(0001)-oriented La₃Y₂ surface (R3̄m, #166), 14.6 Å film / r2SCAN / mean NN distance: 3.587 angstrom / slab thickness between the outermost nuclei: 11.69 angstrom / shortest interatomic distance: 3.566 angstrom
Cl₂N₂S₃ (P2₁, #4), 2D form, 3 layers / HSE06+D3 / mean NN distance: 1.795 angstrom / separation of the outermost nuclei along the surface normal: 11.94 angstrom / average layer spacing d_avg: 4.562 angstrom
YRhPdZn (F-43m), (110) surface, 6.8 Å film / r2SCAN / mean NN distance: 2.713 angstrom / slab thickness between the outermost nuclei: 4.912 angstrom / shortest interatomic distance: 2.629 angstrom
(101̄0)-oriented Al₃Ca₃Sn₂Zn surface (P6̄2m, #189), 6.3 Å film / r2SCAN / mean NN distance: 2.879 angstrom / slab thickness between the outermost nuclei: 5.253 angstrom / shortest interatomic distance: 2.725 angstrom
(0001)-oriented BaMg₃ surface (P6₃/mmc, #194), 10.7 Å film / PBEsol / mean NN distance: 3.301 angstrom / slab thickness between the outermost nuclei: 8.585 angstrom / shortest interatomic distance: 3.138 angstrom
AlCu₄Sc₅, thin film exposing the (101) face, about 13 Å thick ({510} on the underlying cubic axes), with Au for the outermost Cu / PBEsol / mean NN distance: 2.726 angstrom / separation of the outermost nuclei along the surface normal: 11.83 angstrom / minimum distance d_min from a substitution site to any atom in the rest of the slab: 2.711 angstrom
(110)-oriented OSeZn₂ surface (I4̄2d, #122), 7.2 Å film / HSE06 / mean NN distance: 2.046 angstrom / slab thickness between the outermost nuclei: 6.115 angstrom / shortest interatomic distance: 1.872 angstrom
(112̄0)-oriented PtTeY₂ surface (R3m, #160), 6.2 Å film / r2SCAN / mean NN distance: 2.816 angstrom / slab thickness between the outermost nuclei: 4.650 angstrom / shortest interatomic distance: 2.674 angstrom